{"formula": "non-crystalline HfO2 with 6.7 surface OH groups per square nanometer", "case": "HfCl4 adsorbed on a full inhibitor layer of octylphosphonic acid (bound by OctPO3H2 + OH* → PC8H17O3* + H* + H2O; 5.0 per nm²), 1.19 nm² surface unit cell, gas-phase pressure of 10 Pa", "xc": "transition-state theory on optB88-vdW//r²SCAN+rVV10", "remark": "not checked against measurements; one patch of a glass that a learned potential made; the reference layer relaxed to a lower form; with estimated vibrations", "log10 of the equilibrium fractional coverage by the intact molecule at 250 °C, ignoring reactions": -8.7}